DFT-PBEsol predicts that the band of the O-H stretch of OH bonded to Hf (the 3rd highest in wavenumber of 3 such; one mode per cell) at the reacting site before the step Hf-O-H* + TiCl4 → Hf-O-TiCl3* + HCl (earlier: HfCl4 binds at O-H and loses Cl as HCl, then H2O replaces the grafted group's Cl with OH, releasing HCl (three times)) on hydroxylated α-cristobalite SiO₂(101) (single silanols, 4.9 OH/nm²) (cell area 1.6 nm²) has a mean bond length ⟨r⟩ of the stretching bonds of 0.973 Å.